Simulation summary

orthorhombic O6 Pt2 Rh1 Zn1 [No. 65]
functional: r2SCAN
average DOS within approximately ±0.4 eV of the Fermi level: 0.206 states/eV per atom
spin polarization P close to the Fermi level: -54.38 %
maximum local spin moment: 0.315 μB

trigonal As2 Au1 La1 Zn1 [No. 156], gallium incorporated on the zinc sublattice (GaZn), 1 in 9
functional: r2SCAN
average DOS within approximately ±0.4 eV of the Fermi level: 0.143 states/eV per atom

tetragonal Al2 Mo1 Ni9 [No. 123], iron incorporated on the nickel sublattice (FeNi) (site 3 of 4), 1 in 36
functional: r2SCAN+rVV10
average DOS within approximately ±0.4 eV of the Fermi level: 0.638 states/eV per atom
spin polarization P close to the Fermi level: -10.06 %
cell spin magnetic moment: 3.457 μB
maximum local spin moment: 2.921 μB

La3Pd [Cmcm]
functional: PBEsol
average DOS within approximately ±0.4 eV of the Fermi level: 1.273 states/eV per atom
GH: 15.96 GPa
E_VRH: 41.70 GPa
Voigt-Reuss-Hill Poisson ratio ν_VRH: 0.306
longitudinal acoustic velocity (polycrystalline average): 2.777 km s⁻¹
shear sound speed (polycrystalline): 1.467 km s⁻¹